Simulation summary

At the HSE12s level, Mo6SbAs (Pm-3) shows a calculated VBM–CBM gap of 0.00 eV.